DFT results

Calculations on Ba$_3$Sb$_2$O$_8$(01$\bar{1}$5) (space group R$\bar{3}$m) with the study of adsorption in HSE06 (starting from r2SCAN's structures) yield a ΔE_H* (HSE06) of -0.17 eV.
Calculations on Lu$_2$NiMnO$_6$ (space group P2$_1$/c) with r2SCAN+U+rVV10 yield a shear modulus of 98 GPa and a Young's modulus of 254 GPa.
With r²SCAN, we obtain for Mn$_3$Pt$_7$(201) (space group C2/m) a surface energy σ of 2.0 J m⁻².
Calculations on ScInTe3 (space group Cmc21) with G0W0 from r2SCAN (with r2SCAN's spin-orbit coupling added) yield a computed lowest direct energy gap at the G0W0 level including spin–orbit interaction of 1.22 eV and a computed energy difference between the lowest direct and fundamental quasiparticle gaps (G₀W₀ including spin–orbit coupling) of 0.14 eV.
Calculations on In3GaO6 (space group R-3) (face: (1 2 2)) with a search for surface states (r2SCAN) (remark: may differ on a face or cut of like energy) yield a computed total in-gap energy width of surface states of 0.86 eV, a computed intrusion of filled surface bands into the bulk gap of 0.86 eV and a computed in-gap extent of unoccupied surface states below the bulk CBM of 0.00 eV.
Calculations on RbCo2Al9 (space group P6/mmm) with r²SCAN yield an E$_{form}$ of -0.3 eV/atom.
Calculations on CoNi$_3$Ge$_8$(221) (space group Pm$\bar{3}$m) (nonmagnetic calculation) with RPBE yield a surface energy σ of 0.7 J m⁻².
With r²SCAN, we obtain for Aurivillius-phase SrBi2Ta2O9 (space group Cmc21) a self-trapped hole (STH) binding energy of 0.61 eV and a hole polaron level above the VBM of 1.80 eV.
Calculations on Sc$_2$CuSi$_3$ (space group Fmmm) with r²SCAN yield a total magnetic moment per atom of 0.0 Bohr magnetons per atom.
With r²SCAN, we obtain for Y$_2$NiGe (space group P2$_1$/m) a total magnetic moment per atom of 0.0 Bohr magnetons per atom.
With RPBE, we obtain for the (110) surface of Co2FeSi (space group Fm-3m) (remark: on (110), next to Co and Fe) a RPBE energy of H$_2$ fragments coadsorbed on neighboring sites of -1.19 eV.
With HSE, we obtain for Zn2SiO4-III (space group Pnma) a N$_v$*K* (electrons, HSE06) of 1, a HSE06 electron effective mass along the lightest direction of 0.38 m_0, a maximum eigenvalue of the electron effective mass tensor at the HSE06 level of 0.41 m_0, a minimum vertical separation between the two lowest conduction bands near the CBM (HSE06) of 1.68 eV, an assured electron Fermi-surface complexity factor N$_v$*K* at the HSE06 level of 1 and an assured conduction-band density of states effective mass at the HSE06 level of 0.39 m_0.
Calculations on delta-NiIn with r²SCAN yield a volumetric mass density of 9.54 g/cc, an energy relative to competing phases of 110 meV/atom, an E$_{coh}$ per atom of 3.62 eV/atom and a Fermi-level density of states of 0.43 per eV per atom.
Calculations on LiSmW2O8 (space group I-4) with HSE (remark: 4f levels left out) yield a computed band gap of 5.5 eV.
Calculations on Mn$_2$Al (space group I4/mmm) with r2SCAN+rVV10 yield a volumetric mass density of 5.68 g/cc, an energy relative to competing phases of 38 meV/atom, an E$_{coh}$ per atom of 3.76 eV/atom and a Fermi-level density of states of 0.75 per eV per atom.
With r²SCAN, we obtain for Ni$_3$O$_4$ (space group Cmmm) an elongation of the equilibrium crystal shape of 1.14, a flatness of the equilibrium crystal habit of 1.111, an average surface energy of the equilibrium crystal shape of 1.32 J m⁻² and a 5 nm particle formation energy of -1.006 eV/atom.
With r²SCAN, we obtain for Mg$_2$Rh$_3$Ga(131) (space group Cmmm) a surface energy σ of 1.8 J m⁻².
Calculations on orthorhombic PdS2 (space group Pbca) with r²SCAN yield an incompressibility of 40 GPa.
With r²SCAN, we obtain for Si at infinite dilution in ZrAl$_4$C$_4$ (space group P$\bar{3}$m1) a C-site substitutional solution enthalpy of Si of 1.86 eV, a C-site substitutional solution enthalpy of Si at solute saturation of 2.46 eV and a ΔV per Si-for-C substitution of 14.9 Å^3.
Calculations on TiTa$_6$W$_5$ (space group Immm) with r²SCAN yield a volumetric mass density of 16.84 g/cc, an energy relative to competing phases of 13 meV/atom, an E$_{coh}$ per atom of 7.74 eV/atom and a Fermi-level density of states of 0.80 per eV per atom.
Calculations on WIr$_2$(110) (space group Immm) with r²SCAN yield a surface energy σ of 2.6 J m⁻².
With HSE, we obtain for MgZn$_2$BeO$_4$ (space group I$\bar{4}$2m) a computed band gap of 4.0 eV.
With r²SCAN, we obtain for CsCl-type HfPd(111) a surface energy σ of 1.8 J m⁻².
With r2SCAN+rVV10, we obtain for Sc$_8$FeCu$_2$ (space group C2/m) a largest atom-resolved magnetic moment of 1.06 Bohr magnetons, a J$_s$ of 0.00 T, a magnitude of the spin polarization at the Fermi level of 0.00 % and a lowest energy among non-FM spin configurations, referenced to FM of -5 meV per magnetic atom.